Computed values

Crystal & Symmetry & Case & Theory & Remark & Result \\
\hline
L12 Ni$_3$Ge & Pm$\bar{3}$m & - & r2SCAN+rVV10 & doubtful: the average over energy may be far from the value at the Fermi level itself, and can even change the other way & density of states within about 0.4 eV of the Fermi level 0.641 states/eV per atom \\
gadolinium thallium sulfide (GdTlS$_2$) & R$\bar{3}$m & neutral native thallium interstitial ($\mathrm{Tl_{i}}$), supercell size: 28 atoms, reference: pure elements & DFT-HSE06 & doubtful: it includes the strain energy of another functional's geometry & formation energy 3.28 eV \\
Ru$_5$Rh intermetallic & C2/m & - & DFT-r2SCAN & - & lattice constant a 9.740 Å; lattice constant b 2.702 Å; lattice constant c 12.69 Å \\
TaNi$_6$Zn intermetallic & P4/mmm & tungsten substitutional on tantalum (WTa), 1 out of 4 & DFT-r2SCAN & - & density of states within about 0.4 eV of the Fermi level 0.700 states/eV per atom \\
Ga7AlAsSb7 & R3m & neutral Al-on-Sb antisite (site 7 of 7), 48-atom cell & DFT-r2SCAN & - & mean outward shift of the defect site's first shell of neighbours -0.128 Å; largest shift of a host atom 0.134 Å \\
CaCoNiGe2 & I-4m2 & (100) surface, 5.9 Å film & DFT-PBEsol & - & work function 3.99 eV \\
SnSi$_5$C$_2$Ge$_4$ & P1 & neutral silicon monovacancy (VSi) (site 4 of 5), 24 atoms per supercell & GFN1-xTB (tight binding) & - & density of states within about 0.4 eV of the Fermi level 0.180 states/eV per atom \\
zirconium gallium oxide (Zr$_3$GaO) & Cmcm & neutral gallium-on-zirconium antisite (GaZr) (15-fold site), supercell size: 30 atoms, reference: pure elements & PET-OMat-S (machine-learned potential) & - & formation energy 1.13 eV \\